DFT (PBEsol) predicts that Tl2MgSiS4 [I-42m] (remark: without LO-TO splitting) has a highest phonon wavenumber at q = 0 (without LO–TO splitting) of 499 cm⁻¹.